PET-OMAD-S (machine-learned potential) run on VNbCSi (space group R3m, #160) finished: elastic tensor component C11 = 261.7 GPa, elastic tensor component C12 = 128.7 GPa, elastic tensor component C13 = 144.4 GPa, elastic tensor component C33 = 334.9 GPa, elastic tensor component C44 = -7.45 GPa
SevenNet-0 (machine-learned potential) run on CuAl (space group Pm-3m, #221) finished: elastic tensor component C11 = 56.44 GPa, elastic tensor component C12 = 109.8 GPa, elastic tensor component C44 = 22.50 GPa
DFT-PBEsol run on AlSb (space group I-4m2, #119) (remark: doubtful: the cell is unstable against strain in DFT) finished: elastic tensor component C11 = 61.93 GPa, elastic tensor component C12 = 108.9 GPa, elastic tensor component C13 = 38.89 GPa, elastic tensor component C33 = 109.4 GPa, elastic tensor component C44 = 23.06 GPa
ADP (force field) run on fcc Nb (remark: doubtful: the cell is unstable against strain in DFT) finished: elastic tensor component C11 = 191.2 GPa, elastic tensor component C12 = 255.4 GPa, elastic tensor component C44 = 69.51 GPa
PET-OMat-S+D3(BJ) (machine-learned potential) run on CdHgSTe (space group P3m1, #156) finished: elastic tensor component C11 = 59.33 GPa, elastic tensor component C12 = 43.02 GPa, elastic tensor component C13 = 33.65 GPa, elastic tensor component C33 = 81.98 GPa, elastic tensor component C44 = 0.42 GPa
MACE-MPA-0 (machine-learned potential) run on Ba2SiNbS6 (space group P-3m1) finished: elastic tensor component C11 = 81.08 GPa, elastic tensor component C12 = 30.90 GPa, elastic tensor component C13 = 23.33 GPa, elastic tensor component C33 = 97.24 GPa, elastic tensor component C44 = -5.76 GPa
MACE-MPA-0 (machine-learned potential) run on Pb4SSeTe2 (space group P3m1, #156) finished: elastic tensor component C11 = 29.95 GPa, elastic tensor component C12 = 36.08 GPa, elastic tensor component C13 = 11.67 GPa, elastic tensor component C33 = 40.87 GPa, elastic tensor component C44 = 7.61 GPa
PET-OMAD-S (machine-learned potential) run on SbGaS3 (space group R3c, #161), at a pressure of 0.5 GPa finished: elastic tensor component C11 = 87.28 GPa, elastic tensor component C12 = 71.14 GPa, elastic tensor component C13 = 29.48 GPa, elastic tensor component C33 = 68.97 GPa, elastic tensor component C44 = 8.27 GPa
SevenNet-0 (machine-learned potential) run on GdScO3 (space group P3m1, #156) finished: elastic tensor component C11 = 204.8 GPa, elastic tensor component C12 = 156.5 GPa, elastic tensor component C13 = 79.13 GPa, elastic tensor component C33 = 134.5 GPa, elastic tensor component C44 = 56.38 GPa
SevenNet-0 (machine-learned potential) run on AgTlGe2O6 (space group R-3, #148) finished: elastic tensor component C11 = 211.3 GPa, elastic tensor component C12 = 97.41 GPa, elastic tensor component C13 = 29.79 GPa, elastic tensor component C33 = 84.03 GPa, elastic tensor component C44 = -2.75 GPa
r²SCAN+rVV10 run on GeO (space group P4/nmm) (remark: doubtful: the cell is unstable against strain in DFT) finished: elastic tensor component C11 = 138.2 GPa, elastic tensor component C12 = 147.6 GPa, elastic tensor component C13 = 9.97 GPa, elastic tensor component C33 = 53.50 GPa, elastic tensor component C44 = 36.98 GPa
DFT-PBEsol run on Ni (space group I4/mmm, #139) (remark: doubtful: the cell is unstable against strain in DFT) finished: elastic tensor component C11 = 186.3 GPa, elastic tensor component C12 = 275.3 GPa, elastic tensor component C13 = 185.3 GPa, elastic tensor component C33 = 333.6 GPa, elastic tensor component C44 = 151.6 GPa
PET-OMat-S (machine-learned potential) run on PdNi2 (space group P63/mmc, #194) finished: elastic tensor component C11 = 198.6 GPa, elastic tensor component C12 = 260.4 GPa, elastic tensor component C13 = 74.80 GPa, elastic tensor component C33 = 356.0 GPa, elastic tensor component C44 = 11.93 GPa
CHGNet 0.3.0 (machine-learned potential) run on Hf2MoTiO8 (space group P-42m) finished: elastic tensor component C11 = 358.1 GPa, elastic tensor component C12 = 173.8 GPa, elastic tensor component C13 = 160.6 GPa, elastic tensor component C33 = 370.4 GPa, elastic tensor component C44 = -13.42 GPa
PET-OMat-S (machine-learned potential) run on Hg2AsBr (space group P3m1, #156) finished: elastic tensor component C11 = 41.95 GPa, elastic tensor component C12 = 37.11 GPa, elastic tensor component C13 = 8.83 GPa, elastic tensor component C33 = 28.37 GPa, elastic tensor component C44 = 1.64 GPa
DFT-PBE run on B2 TaRu (space group Pm-3m) (remark: doubtful: the cell is unstable against strain in DFT) finished: elastic tensor component C11 = 120.7 GPa, elastic tensor component C12 = 317.0 GPa, elastic tensor component C44 = 81.60 GPa